First-principles data

1. SrAl₂SnO₆ (space group I-42m, tetragonal): r2SCAN meta-GGA lattice constant a 5.286 Å, lattice constant c 7.387 Å, density 5.733 g/cm³, mean distance to the nearest neighbour 1.980 Å
2. Ti₂Cr₃AuGa₃ (space group P6₃/mcm, hexagonal): DFT (PBE) lattice constant a 7.707 Å, lattice constant c 5.446 Å